First-principles data

Calculations on a neutral Se-on-S antisite (site 3 of 3) in TiPt4S3Se7 [P3m1] (45-atom cell, from the pure elements) with HSE06+D3(BJ) (remark: doubtful: it includes the strain energy of another functional's geometry) yield an energy of formation of 0.0 eV.

With AM05, we obtain for a neutral silver antisite on the tellurium site (4-fold site) in rhombohedral ScAgTe2 [R3m] (28-atom simulation cell, with respect to the elemental phases) (remark: doubtful: it includes the strain energy of another functional's geometry) an energy of formation of 3.3 eV.

With PET-OMat-S (machine-learned potential), we obtain for a neutral vacancy on the cobalt sublattice in hexagonal ZrCoC [P-62m] (27-atom simulation cell, with respect to the elemental phases) an energy of formation of 0.3 eV.

With GGA-PBEsol, we obtain for a neutral Si vacancy in Ba3SiCl2 [Immm] (30-atom cell, from the pure elements) an energy of formation of 0.9 eV.